First-principles data

SnO2 (P3221) (at 16 GPa) was studied in PBE, where its ΔV/V equals -37.73 %.
Within PET-MAD-S 1.6 (machine-learned potential), ordered In1.5Ga0.5O3 (No. 146) is found to have a cell volume per atom of 12 A^3/atom.